{"formula": "cubic Co", "sg": "Fm-3m, no. 225", "xc": "DFT-PBEsol", "net magnetic moment [μB/atom]": 1.61, "experimental value": "saturation moment per atom 1.7 μB (fcc, approximate value)"}
{"formula": "YAl2B5N8", "sg": "P3m1", "xc": "HSE06+D3(BJ)", "density of states within about 0.4 eV of the Fermi level [states/eV per atom]": 0.084}
{"formula": "trigonal Hf4TiSe8Te2", "sg": "P3m1, no. 156", "xc": "v2-sregTM", "density of states within about 0.4 eV of the Fermi level [states/eV per atom]": 0.270}
{"formula": "tetragonal MgInAlTe4", "sg": "I-4, no. 82", "xc": "mTASK", "mean electron effective mass [m_e]": 0.46}